[HSE06 on r2SCAN geometries] InGaZnO4 with an amorphous structure, Ga atom (bonded to 4 O; to 5 O without the defect; 3.22 Å from the defect) at an O vacancy holding one H (charge -1; as H on metal; the missing O was bonded to 1 In, 1 Ga and 1 Zn; nearest metals Ga at 1.8 Å, Zn at 2.1 Å, In at 2.6 Å, Zn at 2.7 Å and Zn at 3.3 Å) (remark: such values missed their lab check; a learned potential made the glass; it may ionize in a larger cell; metals trap two of the electrons, and in HSE06 such forms are almost never as stable as charge +1; includes a lasting rearrangement of the glass): ⁷¹Ga quadrupolar coupling constant C_Q = 18.7 MHz